Calculated properties

| Compound | Space group | System | Functional | Density of states N(E) averaged over approximately E_F ± 0.2 eV [states/eV per atom] |
|---|---|---|---|---|
| tetragonal RuCuAl₂ (110) | P4/mmm | d_slab = 4.3 Å | GGA-PBEsol | 0.639 |
| molybdenum (Mo) | - | slab model of the (111) surface, around 13 Å in thickness | MS2 | 0.811 |